DFT results

IrSi (Pnma), free-standing 1.25 nm thick (101) film, 18 atomic layers, both faces Ir-terminated and cut 0.21 Å above the next Si layer by RPBE on rescaled r2SCAN geometries (remark: functionals differ widely on its moments) -> maximum magnetic moment per atomic site 0.00 Bohr magnetons
hydroxylated α-Al2O3(0001) (15.3 bridging OH/nm²), C atom (in a molecule with no bond to the surface; bonded to N and 3 C; one of 2 alike) of intact adsorbed SiH2(NHtBu)2, surface coverage 0.73 nm⁻² by PBEsol ΔSCF on r2SCAN+rVV10 geometries (remark: not checked against measurements) -> core-level C 1s binding-energy shift (relative to C bonded to N and 3 C in gaseous SiH2(NHtBu)2) -0.80 eV
β-Si3N4(0001) surface with 6.0 NH2/nm² and 6.0 NH/nm², reaction N-H* + Ni(acac)2 → N-Ni(acac)* + Hacac (first ligand exchange), surface supercell of 1.50 nm² by ωB97M-V//r2SCAN+rVV10 (remark: r2SCAN+rVV10 missed its lab check on barriers; a spin crossing wasn't calculated; the path ends above the lowest product, and the step's own rise may be far lower) -> overall barrier height, largest energy difference between any state and a later, higher one, counting desorption 2.41 eV
amorphous phase of In-Ga-Zn-O with 1:4:1 cation stoichiometry, Ga atom (neighbours O at 1.84, 1.85 and 1.85 Å; H at 1.54 Å; nearest metal Zn at 2.90 Å; 1.54 Å from the defect) at an O vacancy with one H 2.0 Å away (charge -1; as H on metal; the missing O was bonded to 1 In and 2 Ga; the metals nearest to the vacant site are Ga at 1.5 Å, In at 1.6 Å, Ga at 2.3 Å, Ga at 3.3 Å and Zn at 3.6 Å) by HSE06 ΔSCF on r2SCAN geometries (remark: not checked against measurements; a learned potential made the glass; metals trap two of the electrons, and in HSE06 such forms are almost never as stable as charge +1; without the cell's charged background, about 0.2 eV higher per unit of positive charge) -> ΔBE(Ga 2p) relative to the Ga mean in the defect-free film -0.37 eV
zinc-blende ZnSe (F-43m), interstitial Fe, charge +1, 3 unpaired electrons, no free-carrier scattering, 1e20 defects/cm³ by PBEsol (partly with r2SCAN force constants) + T-matrix and Boltzmann transport (remark: the same calculation in r2SCAN missed its lab check on dopants that give free carriers; the defect's scattering is probably a little low; leaves out scattering by the defect's spin or reorientation) -> κ_lat at 300 K with defect-induced IFC changes alone (defect mass set to zero) 12.6 W/(m·K)
tetragonal GaAlSb2 (#115), P_i defect, ordered alloy by DFT-HSE06 (remark: a lower state may be missing; a further charge may be stable; this method missed its lab check) -> most positive stable charge state 1 e, lowest stable charge state -1 e
GB diffusion of Re in the Σ5 (310)[001] symmetric tilt GB of fcc Rh by DFT-r2SCAN (remark: this method missed its lab check) -> migration energy of the Re–vacancy pair on Rh sites along [001] 1.19 eV, migration energy of the Re–vacancy pair on Rh sites along [1-30] 1.30 eV, migration energy of the Re interstitial or interstitialcy along [001] 0.41 eV, migration energy of the Re interstitial or interstitialcy along [1-30] 0.83 eV
hexagonal vanadium disilicide (#180), P_i defect, most favorable position, P surrounded by 4 Si and 4 V atoms, with respect to P in gaseous P2 by RPBE on rescaled r2SCAN geometries (remark: not checked against measurements) -> solution energy E_sol excluding zero-point energy 3.22 eV, solution energy including r2SCAN zero-point energy 3.27 eV